Calculated properties

Formula, Case, Method, Hirshfeld spin population on the hexafluoroacetylacetonato ligand
gaseous BMe2(hfac)⁻, "doublet, anion of: (hexafluoroacetylacetonato)dimethylborane", ωB97X-D3(BJ), 0.97